V2CuO6 [C2/c, no. 15] was studied in r2SCAN meta-GGA, where its NN V–O separation equals 1.66 Å and its NN Cu–O separation equals 1.92 Å.
Within r2SCAN+rVV10, Cs4Bi2S5 [Cm] is found to have a NN Bi–S separation of 2.49 Å and a NN Cs–S separation of 3.37 Å.